Calculated properties

Within HSE06, La2CuSbS5 (Ima2) is found to have an enthalpy of formation of -1.50 eV per atom.
Within vdW-DF-cx, TaWMo$_{2}$N$_{4}$ (Pmm2, no. 25) (remark: doubtful: it includes the strain energy of another functional's geometry) is found to have an enthalpy of formation of -0.91 eV per atom.
LaNi3Si (P4mm) was studied in MACE-MPA-0 (machine-learned potential), where its enthalpy of formation equals -0.53 eV per atom.
Within BEEF-vdW, In2Sb2Te3Se3 (Pm) is found to have an enthalpy of formation of -0.27 eV per atom.
Within r2SCAN, CaCu2SiO4 (I-42m) is found to have an enthalpy of formation of -2.04 eV per atom.
Within SevenNet-l3i5 (machine-learned potential), SrTiP2O8 (#147) is found to have an enthalpy of formation of -2.70 eV per atom.
ordered Ba$_{0.5}$Sr$_{0.5}$As (P$\bar{6}$m2, no. 187) was studied in LDA, where its enthalpy of formation equals -1.08 eV per atom.
In$_{3}$AlP$_{3}$As (Pmm2, no. 25) was studied in PBEsol, where its enthalpy of formation equals -0.27 eV per atom.
Within r2SCAN, Y2Se3 (R-3c) is found to have an enthalpy of formation of -2.18 eV per atom.
GaGeS (R$\bar{3}$m, no. 166) was studied in SevenNet-l3i5 (machine-learned potential) (remark: doubtful: it includes the strain energy of another functional's geometry), where its enthalpy of formation equals -0.38 eV per atom.
Within r2SCAN, Y$_{2}$VPO$_{8}$ (I$\bar{4}$m2, no. 119) is found to have an enthalpy of formation of -3.34 eV per atom.
Within PET-OMAD-S (machine-learned potential), Sc2GaN3 (Pmmm) is found to have an enthalpy of formation of -1.40 eV per atom.
As measured, AlP (cubic, F-43m) has a formation enthalpy of -164.4 kJ/mol (298 K). AlP (P4$_{2}$/mnm, no. 136) was studied in PBEsol, where its enthalpy of formation equals -0.50 eV per atom.
Within MACE-MPA-0 (machine-learned potential), MgPt$_{2}$Ni (Cmmm, no. 65) is found to have an enthalpy of formation of -0.47 eV per atom.
Measurements on Cu3As (phase not stated) find a formation enthalpy of -2.8 kcal/mol (298 K). Cu$_{3}$As (P6$_{3}$22, no. 182) was studied in HSE06, where its enthalpy of formation equals 0.16 eV per atom.
LaMnSi (P4/nmm) was studied in r2SCAN (remark: doubtful: it relaxed to a cell whose proportions differ from the given one's by over 8%), where its enthalpy of formation equals -0.57 eV per atom.